Simulation summary

We ran HISS on the Va_F^{×} defect (site 6 of 6) in BaF6SnV [No. 1] (27 atoms per supercell) (remark: doubtful) and found that its calculated largest eigenvalue gap in the neighborhood of the Fermi level is 1.162 eV.
We ran r2SCAN+rVV10 on an Al3CoCu2(11-20) slab [No. 156] (5.4 Å thick film) and found that its calculated energy gap is 0.0 eV.
We ran PBEsol on Ba12Sr10CaMg [C2/m] (remark: doubtful: it relaxed to a cell whose proportions differ from the given one's by over 8%) and found that its E_f is 0.0 eV atom⁻¹.
We ran r²SCAN on an InRh4Se8(001) slab [No. 216] (5.3 Å thick film) and found that its work function Φ is 5.1 eV.
We ran PBEsol on a FeNb2(100) slab [No. 140] (6.0 Å thick film) and found that its magnetization M is 0.1 μ_B/atom.
We ran vdW-DF2 on the Se_Te defect (4-fold site) in pyrite-type Ir3Te8 [No. 148] (site fraction 1/32) and found that its electronic density of states near the Fermi level (within about 0.4 eV) is 0.335 states/eV per atom.
We ran PBEsol on the (10-11) surface of Mg4Au2In [R-3m] (4.0 Å film) and found that its work function Φ is 3.3 eV.
We ran r2SCAN+D3(BJ) on the Bi_Se defect (site 4 of 7) in ordered TaMoS0.5Se3.5 [No. 6] (site fraction 1/14) and found that its substitution energy E_sub is 2.2 eV.